Simulation summary

Calculations on germanium replacing magnesium in rutile F2Mg [P4_2/mnm, No. 136] with r2SCAN with HSE06 band edges (remark: an unsure finite-size correction; such peaks were too low in GaN) yield a peak emission energy Eem for electron capture at charge +2 (if radiative) of 2.00 eV.
With r2SCAN with HSE06 band edges, we obtain for carbon replacing oxygen in anatase O2Ti (remark: such peaks were too low in GaN) a vertical emission energy for radiative hole capture by the -2 state of 1.93 eV.
With r2SCAN with HSE06 band edges + a polaron self-interaction correction, we obtain for gallium replacing hafnium in hafnon (HfO4Si) (remark: a charge may not be stable; such peaks were too low in GaN; this method missed its lab check on levels) a peak emission energy Eem for electron capture at charge 0 (if radiative) of 4.72 eV.
Calculations on an arsenic interstitial defect in Ge with r2SCAN with HSE06 band edges (remark: an unsure finite-size correction; a lower state may be missing; a charge may not be stable; such peaks were too low in GaN; this method missed its lab check on levels) yield a vertical emission energy for radiative hole capture by the -1 state of 0.26 eV.
Calculations on manganese replacing zinc in GaInO4Zn [R3m, No. 160] with r2SCAN with HSE06 band edges (remark: such peaks were too low in GaN; this method missed its lab check on levels) yield a peak emission energy Eem for electron capture at charge +2 (if radiative) of 0.74 eV.
With r2SCAN with HSE06 band edges + a polaron self-interaction correction, we obtain for Mg on Ti's site in tetragonal BaTiO3 [P4mm] (remark: the perfect host is probably unstable at 0 K; a charge may not be stable; such peaks were too low in GaN) a peak emission energy Eem for electron capture at charge -1 (if radiative) of 1.83 eV.
With r2SCAN with HSE06 band edges, we obtain for P on O's site in ferroelectric LiTaO3 [R3c] (remark: such peaks were too low in GaN; this method missed its lab check on levels) a vertical emission energy for radiative hole capture by the -1 state of 2.77 eV.
With r2SCAN with HSE06 band edges, we obtain for Cu on Ga's site in beta-Ga2O3 [C2/m] (on the 4i site with 6 O neighbours at a mean 2.00 Å) (remark: such peaks were too low in GaN; this method missed its lab check on levels) a vertical emission energy for radiative hole capture by the -1 state of 1.83 eV.
Calculations on arsenic replacing selenium in cristobalite-like GeSe2 [I-42d, No. 122] with r2SCAN+rVV10 with HSE06 band edges (remark: such peaks were too low in GaN; this method missed its lab check on levels) yield a vertical emission energy for radiative hole capture by the -1 state of 1.03 eV.
Calculations on copper replacing beryllium in bromellite (BeO) with r2SCAN with HSE06 band edges (remark: such peaks were too low in GaN; this method missed its lab check on levels) yield a peak emission energy Eem for electron capture at charge 0 (if radiative) of 4.30 eV.
With r2SCAN+rVV10 with HSE06 band edges, we obtain for Na on Mo's site in 2H-MoS2 [P63/mmc] (remark: a lower state may be missing; such peaks were too low in GaN) a vertical emission energy for radiative hole capture by the -2 state of 0.89 eV.
With r2SCAN+rVV10 with HSE06 band edges, we obtain for interstitial Mo in In4AsP3 [P-43m] (an ordered alloy) (remark: a lower state may be missing; a charge may not be stable; such peaks were too low in GaN) a vertical emission energy for radiative hole capture by the +1 state of 0.60 eV.
Calculations on Er on Al's site in α-Al2O3 [R-3c] with r2SCAN with HSE06 band edges + a polaron self-interaction correction (remark: such peaks were too low in GaN) yield a peak emission energy Eem for electron capture at charge +1 (if radiative) of 5.37 eV.
With r2SCAN with HSE06 band edges, we obtain for a substitutional zinc impurity in C [Fd-3m, No. 227] (remark: such peaks were too low in GaN) a peak emission energy Eem for electron capture at charge 0 (if radiative) of 3.06 eV.
With r2SCAN with HSE06 band edges, we obtain for Co on Ga's site in wurtzite GaN [P63mc] (remark: such peaks were too low in GaN; this method missed its lab check on levels) a vertical emission energy for radiative hole capture by the -1 state of 1.44 eV.
With r2SCAN with HSE06 band edges + a polaron self-interaction correction, we obtain for sodium replacing titanium in cubic O3SrTi [Pm-3m, No. 221] (remark: a charge may not be stable; such peaks were too low in GaN) a peak emission energy Eem for electron capture at charge -2 (if radiative) of 1.55 eV.
With r2SCAN with HSE06 band edges, we obtain for zirconium replacing tungsten in O3W [P2_1/c, No. 14] (remark: such peaks were too low in GaN) a peak emission energy Eem for electron capture at charge -1 (if radiative) of 0.93 eV.
With r2SCAN with HSE06 band edges, we obtain for C on O's site in cubic Y2O3 [Ia-3] (remark: such peaks were too low in GaN) a vertical emission energy for radiative hole capture by the 0 state of 1.30 eV.
With r2SCAN with HSE06 band edges, we obtain for interstitial As in zinc-blende CdS [F-43m] (remark: a lower state may be missing; a charge may not be stable; such peaks were too low in GaN) a peak emission energy Eem for electron capture at charge +2 (if radiative) of 0.89 eV.
Calculations on interstitial Cr in Cu2O [Pn-3m] with r2SCAN with HSE06 band edges (remark: a lower state may be missing; the guest may have taken a host atom's site; such peaks were too low in GaN) yield a vertical emission energy for radiative hole capture by the 0 state of 1.08 eV.
Calculations on carbon replacing nitrogen in AlN with r2SCAN with HSE06 band edges (remark: such peaks were too low in GaN; this method missed its lab check on levels) yield a peak emission energy Eem for electron capture at charge 0 (if radiative) of 3.08 eV.
Calculations on interstitial Ru in zinc-blende ZnSe [F-43m] with r2SCAN with HSE06 band edges (remark: a lower state may be missing; such peaks were too low in GaN) yield a vertical emission energy for radiative hole capture by the 0 state of 1.07 eV.
Calculations on Y on Si's site in alpha-Si3N4 [P31c] (on the 6c site with 4 N neighbours at a mean 1.74 Å) with r2SCAN with HSE06 band edges (remark: such peaks were too low in GaN; this method missed its lab check on levels) yield a peak emission energy Eem for electron capture at charge 0 (if radiative) of 2.78 eV.
With r2SCAN with HSE06 band edges, we obtain for a chromium interstitial defect in FeSi-type RuSi [P2_13, No. 198] (remark: an unsure finite-size correction; a lower state may be missing; such peaks were too low in GaN; this method missed its lab check on levels) a peak emission energy Eem for electron capture at charge +3 (if radiative) of 0.36 eV.
Calculations on gold replacing carbon in 4H-CSi (substitutional site 2b, coordination number 4 with Si ligands, mean bond length at the site 1.88 Å) with r2SCAN with HSE06 band edges (remark: such peaks were too low in GaN) yield a vertical emission energy for radiative hole capture by the +1 state of 1.45 eV.
With r2SCAN with HSE06 band edges, we obtain for a carbon interstitial defect in quartz (O2Si) [P3_221, No. 154] (remark: a lower state may be missing; such peaks were too low in GaN) a peak emission energy Eem for electron capture at charge +2 (if radiative) of 2.75 eV.
With r2SCAN with HSE06 band edges, we obtain for titanium replacing scandium in ordered Sc0.125Al0.875N [Cm, No. 8] (ordered alloy) (remark: such peaks were too low in GaN; this method missed its lab check on levels) a vertical emission energy for radiative hole capture by the 0 state of 3.45 eV.
With r2SCAN with HSE06 band edges, we obtain for selenium replacing germanium in ordered Ge0.25Si0.75 [P-4m2, No. 115] (ordered alloy) (remark: such peaks were too low in GaN; this method missed its lab check on levels) a peak emission energy Eem for electron capture at charge +2 (if radiative) of 0.52 eV.
Calculations on interstitial Mo in Dy2O3 [Ia-3] with r2SCAN with HSE06 band edges (remark: a lower state may be missing; an unsure finite-size correction; such peaks were too low in GaN) yield a vertical emission energy for radiative hole capture by the +2 state of 2.05 eV.
Calculations on chromium replacing titanium in macedonite (O3PbTi) with r2SCAN with HSE06 band edges (remark: such peaks were too low in GaN; this method missed its lab check on levels) yield a peak emission energy Eem for electron capture at charge 0 (if radiative) of 0.71 eV.
Calculations on a chlorine interstitial defect in ordered Ga0.125Al0.875N [Cm, No. 8] (ordered alloy) with r2SCAN with HSE06 band edges (remark: a lower state may be missing; such peaks were too low in GaN) yield a vertical emission energy for radiative hole capture by the -1 state of 1.14 eV.
With r2SCAN with HSE06 band edges + a polaron self-interaction correction, we obtain for aluminum replacing titanium in O6Pb2TiZr [R3m, No. 160] (remark: such peaks were too low in GaN; this method missed its lab check on levels) a peak emission energy Eem for electron capture at charge 0 (if radiative) of 2.61 eV.